clean TiN(100), reaction [C4H10O3Si]H* + MoCl5 → [C4H10O3Si]MoCl4* + HCl at a full inhibitor layer of butyltrihydroxysilane (bound by Si(nBu)(OH)3 → SiC4H11O3* + ½ H2; 5.6 per nm²), 1.78 nm² supercell by optB88-vdW//r2SCAN+rVV10 (remark: not checked against measurements; from a constrained structure, not a true saddle) -> TS energy relative to separated reactants 4.62 eV
non-crystalline SiO2 with 4.1 surface OH groups per square nanometer, reaction O-[C5H13O2Si]* + MoF6 → O-MoF5* + [C5H13O2Si]F at a full inhibitor layer of trimethoxy(propyl)silane (bound by Si(nPr)(OMe)3 + H* → SiC5H13O2* + CH4O; 2.8 per nm²), less one molecule per cell,, 1.45 nm² supercell by r2SCAN+rVV10 (remark: not checked against measurements; from a constrained structure, not a true saddle; one patch of a glass that a learned potential made; the slab has a lower form) -> TS energy relative to separated reactants 1.11 eV, E_TS − E_IS, with the adsorbed state as initial state (IS) 1.68 eV
non-crystalline AlN, reaction Al-N + NH3 → Al-NH2 + H-N of one molecule with one Al-N bond, lowest value found among bonds of this type by rev-vdW-DF2 on r2SCAN+rVV10 geometries (remark: barely checked against measurements; a learned potential made the glass; probably about 0.2 eV too low, to judge by coupled cluster on molecules; the search is unsure in glasses with a metal; the molecule may have easier ways to react; the attacked bond doesn't fully break) -> relative TS energy ΔE_TS (w.r.t. the gas-phase reactant and guest-free glass) 0.15 eV
non-crystalline Hf2Si2O5N2, reaction Hf-N + NH3 → Hf-NH2 + H-N of one molecule with one Hf-N bond, at one 2.01 Å bond picked for a low transition state and for a low product, with the attacked Hf bonded to 4 O and 2 N, and the leaving N to 2 Si and 1 Hf at angles of 121° and 138° to the bond by r2SCAN+rVV10 (remark: barely checked against measurements; a learned potential made the glass; other bonds change too; probably about 0.2 eV too low, to judge by coupled cluster on molecules; the search is unsure in glasses with a metal; the attacked bond doesn't fully break; a higher saddle may lie on the way) -> relative TS energy ΔE_TS (w.r.t. the gas-phase reactant and guest-free glass) -0.31 eV
amorphous Ta2O5 with 4.7 OH per nm², reaction O-H* + MoOCl4 → O-MoCl4(OH)*, 1.27 nm² cell by HSE06-D3(BJ)//r2SCAN+rVV10 (remark: r2SCAN+rVV10 missed its lab check on barriers; one patch of a glass that a learned potential made; the slab has a lower form) -> TS energy relative to separated reactants -1.05 eV
bare Pt(111), reaction HfCl4 → HfCl3* + Cl* at a full inhibitor layer of trimethoxy(propyl)silane (bound by Si(nPr)(OMe)3 → SiC6H15O3* + ½ H2; 1.8 per nm²), 1.67 nm² cell by optB88-vdW//r2SCAN+rVV10 (remark: not checked against measurements; the top may be a constrained point on the way into the layer) -> TS energy relative to separated reactants -0.68 eV, change in transition-state energy due to the inhibitor (inhibited − uninhibited, most favorable site on each) 0.55 eV
non-crystalline HfO2 with 6.7 surface OH groups per square nanometer, reaction O-H* + Hf(OtBu)4 → O-Hf(OtBu)3* + tBuOH (Hf(OtBu)4 = tetrakis(tert-butoxo)hafnium) at a full inhibitor layer of trimethoxy(propyl)silane (bound by Si(nPr)(OMe)3 + H* → SiC5H13O2* + CH4O; 2.5 per nm²), 1.19 nm² supercell by r2SCAN+rVV10 (remark: not checked against measurements; from a constrained structure, not a true saddle; one patch of a glass that a learned potential made) -> TS energy relative to separated reactants 3.38 eV, change in transition-state energy due to the inhibitor (inhibited − uninhibited, most favorable site on each) 5.46 eV
unpassivated a-Al2O3 slab without adsorbates, reaction [C4H12NSi]* + Hf(NMe2)4 → NMe2* + [C4H12NSi]Hf(NMe2)3* (Hf(NMe2)4 = tetrakis(dimethylamido)hafnium) at a full inhibitor layer of (dimethylamino)trimethylsilane (bound by SiMe3(NMe2) → SiC4H12N* + CH3*; 0.9 per nm²), 1.11 nm² supercell by HSE06-D3(BJ)//r2SCAN+rVV10 (remark: not checked against measurements; a higher saddle may lie on the way; an unconfirmed saddle; one patch of a glass that a learned potential made) -> TS energy relative to separated reactants -0.08 eV, E_TS − E_IS, with the adsorbed state as initial state (IS) 1.22 eV
clean W(110) surface, reaction HfCl4 → HfCl3* + Cl* at a full inhibitor layer of (dimethylamino)dimethyl(octyl)silane (bound by SiMe2(nOct)(NMe2) → SiC11H26N* + CH3*; 1.3 per nm²), 1.48 nm² supercell by r2SCAN+rVV10 (remark: not checked against measurements; from a constrained structure, not a true saddle; the top may be a constrained point on the way into the layer) -> TS energy relative to separated reactants 0.01 eV, change in transition-state energy due to the inhibitor (inhibited − uninhibited, most favorable site on each) 3.03 eV
bare Mo(110), reaction MoOCl4 → MoOCl3* + Cl* at a full inhibitor layer of aniline (bound by aniline → C6H6N* + ½ H2; 2.6 per nm²), 1.54 nm² cell by rev-vdW-DF2//r2SCAN+rVV10 (remark: not checked against measurements; the inhibitors move aside, over an unknown barrier; the top may be a constrained point on the way into the layer) -> TS energy relative to separated reactants -0.06 eV
amorphous WO3 with 4.1 OH per nm² (a model of tungsten's native oxide), reaction O-H* + MoCl5 → O-MoCl4* + HCl at a full inhibitor layer of butylphosphonic acid (bound by BuPO3H2 + OH* → PC4H10O3* + H2O; 1.4 per nm²), 1.46 nm² cell by rev-vdW-DF2//r2SCAN+rVV10 (remark: not checked against measurements; from a constrained structure, not a true saddle; one patch of a glass that a learned potential made; the products lie above the transition state) -> TS energy relative to separated reactants 0.21 eV, change in transition-state energy due to the inhibitor (inhibited − uninhibited, most favorable site on each) 0.31 eV
clean Ru(0001) surface, reaction MoO2Cl2 → MoOCl2* + O* at a full inhibitor layer of trimethoxy(propyl)silane (bound by Si(nPr)(OMe)3 → SiC6H15O3* + ½ H2; 1.9 per nm²), 1.57 nm² supercell by optB88-vdW//r2SCAN+rVV10 (remark: not checked against measurements; the inhibitors move aside, over an unknown barrier; the top may be a constrained point on the way into the layer) -> TS energy relative to separated reactants -0.68 eV, change in transition-state energy due to the inhibitor (inhibited − uninhibited, most favorable site on each) 1.79 eV